DFT (PBEsol) gives Nb2O5 (No. 55) an energy difference ΔE with respect to the I4/mmm phase of -72.17 meV per atom.